Crystal	Symmetry	Case	Method	Mean radial shift ⟨Δr⟩ of the defect's first neighbours (negative if inward) [Å]	Maximum host-atom displacement [Å]
Cr4Hf2Ge5	Ibam	neutral Cr-on-Hf antisite, 44-atom cell	PBEsol	-0.038	0.227
KEuSiS4	P21/m	neutral Si vacancy, 28-atom cell	PBEsol	-0.411	1.032
In2GaP2As	P-3m1, No. 164	neutral indium on the phosphorus site (InP), 24 atoms/cell	PBEsol	0.208	0.302
CaPdIn5	P4/mmm, No. 123	neutral indium vacancy (VIn) (12-fold site), 28 atoms/cell	r2SCAN	-0.053	0.093
YScAs2O8	I-4m2, No. 119	neutral oxygen vacancy (VO) (site 2 of 2), 48 atoms/cell	HSE06	-0.260	0.312
LaPtSbO6	P312, No. 149	neutral platinum vacancy (VPt), 54 atoms/cell	r2SCAN	0.281	0.434
CoCuAl	P3m1, No. 156	neutral cobalt vacancy (VCo), 27 atoms/cell	r2SCAN	0.005	0.079
Ba2MnReO6	I4/mmm, No. 139	neutral barium vacancy (VBa), 30 atoms/cell	PBEsol	0.054	0.116